PBEsol (partly with r²SCAN force constants) + T-matrix and Boltzmann transport gives a tungsten-for-zinc substitution (W_Zn) in GaInZnO4 in R3m (ordered model, charge +4, no free-carrier scattering, 1e20 defects/cm³) (remark: the same calculation in r2SCAN missed its lab check on dopants that give free carriers; the real, disordered material conducts heat much less well) an average mass-only phonon-defect scattering rate at 1.5 THz of 4.4 ns⁻¹.